DFT results

HBr adsorbed on Si(100)-(2×1) with one NH₂ and one H per dimer, all NH₂ on the same side of the row, coverage 0.85 per nm², reacted: split into Br (unbound) and H (on N), 1 Br-H bond opened | HSE06-D3//r2SCAN+rVV10 (remark: not checked against measurements; other products may be lower) | reactive adsorption energy from the gas (negative if exothermic) -1.13 eV
acetylacetone (enol) adsorbed on hydroxylated monoclinic ZrO2(-111), with 4.5 bridging OH per nm², coverage 0.75 per nm², reacted: split into C5H7O2 (on Zr) and H (on O), 1 O-H bond opened | r2SCAN+rVV10 (remark: not checked against measurements; other products may be lower) | reactive adsorption energy from the gas (negative if exothermic) -1.79 eV
SF6 adsorbed on bare Co(0001), coverage 1.19 per nm², reacted: split into SF4 (on Co) and 2 × F (on Co), 2 S-F bonds opened | r2SCAN+rVV10 (remark: this method missed its lab check; other products may be lower) | reactive adsorption energy from the gas (negative if exothermic) -3.07 eV
SiMe3Cl adsorbed on bare wurtzite ZnO(10-10), coverage 0.75 per nm², reacted: split into SiC3H9 (on O) and Cl (on Zn), 1 Si-Cl bond opened | rev-vdW-DF2//r2SCAN+rVV10 (remark: not checked against measurements; other products may be lower) | reactive adsorption energy from the gas (negative if exothermic) -1.97 eV
XeF2 adsorbed on bare InP(110), coverage 0.68 per nm², reacted: split into Xe (unbound), F (on P) and F (on In), 2 Xe-F bonds opened | HSE06-D3//r2SCAN+rVV10 (remark: the same calculation in r2SCAN+rVV10 missed its lab check; other products may be lower) | reactive adsorption energy from the gas (negative if exothermic) -5.23 eV
SiH3(NEt2) adsorbed on bare Mo(110), coverage 0.89 per nm², reacted: split into SiC4H11N (on Mo) and 2 × H (on Mo), 1 Si-H and 1 C-H bonds opened | rev-vdW-DF2 (remark: the same calculation in r2SCAN+rVV10 missed its lab check; other products may be lower) | reactive adsorption energy from the gas (negative if exothermic) -3.89 eV
ClF₃/Ge(100) adsorption system, bare p(2×2) substrate with buckled dimers, coverage 0.78 per nm², reacted: split into Cl (on Ge) and 3 × F (on Ge), 3 Cl-F bonds opened | ωB97M-V//r2SCAN+rVV10 (remark: the same calculation in r2SCAN+rVV10 missed its lab check) | reactive adsorption energy from the gas (negative if exothermic) -11.84 eV
GaMe3 adsorbed on Si0.5Ge0.5(100)-(2×1), with one H on each dimer atom, coverage 0.82 per nm², reacted: split into GaC2H6 (on Ge) and CH3 (on Si), 1 Ga-C bond opened | RPBE-D3//r2SCAN+rVV10 (remark: not checked against measurements; one random arrangement of the alloy; other products may be lower) | reactive adsorption energy from the gas (negative if exothermic) -0.77 eV
HCl adsorbate on a clean IrO₂(110) substrate, coverage 0.83 per nm², reacted: split into Cl (on Ir) and H (on O), 1 Cl-H bond opened | rev-vdW-DF2 (remark: the same calculation in r2SCAN+rVV10 missed its lab check; the thin slab distorts; other products may be lower) | reactive adsorption energy from the gas (negative if exothermic) -2.67 eV
CO₂ on dried a-SiO₂, free OH density 1.4 × 10¹⁴ cm⁻², with strained, exposed Si, coverage 0.69 per nm², reacted: 1 of its O on 1 Si, its C on 1 O, inserted into a surface bond, and in the surface 1 Si-O bond opened and 1 Si-O bond formed | HSE06-D3//r2SCAN+rVV10 (remark: the same calculation in r2SCAN+rVV10 missed its lab check; one small patch, and a learned potential made the glass; the surface is metastable, as it has a lower form; other products may be lower) | reactive adsorption energy from the gas (negative if exothermic) -1.04 eV
adsorbed Si₂H₆ on bare Ta(110), coverage 0.81 per nm², reacted: split into Si2H2 (on Ta) and 4 × H (on Ta), 4 Si-H bonds opened | RPBE (remark: the same calculation in r2SCAN+rVV10 missed its lab check) | reactive adsorption energy from the gas (negative if exothermic) -5.69 eV
MgCp2 adsorbed on bare Cu(111), coverage 1.14 per nm², reacted: split into MgC5H5 (on Cu) and C5H5 (on Cu), 5 Mg-C bonds opened | rev-vdW-DF2 (remark: the same calculation in r2SCAN+rVV10 missed its lab check; other products may be lower) | reactive adsorption energy from the gas (negative if exothermic) -1.48 eV